## α-cristobalite SiO2(101) with 4.9 single silanols per nm², band of the bend of OH bonded to Si (mixed with the Si-O stretch of OH bonded to Si; motion of the slab's own bonds; the 3rd highest in wavenumber of 3 such; one mode per cell) at the reacting site before the step O-Ru(C5H5)(CO)2* + H2O → O-Ru(OH)(CO)2* + CpH (earlier: RuCpEt(CO)2 binds at O-H and loses Et as C2H6), 1.6 nm² cell
r²SCAN+rVV10 results
remark: such values missed their lab check in r2SCAN+rVV10
harmonic vibrational wavenumber ν̃: 878 1/cm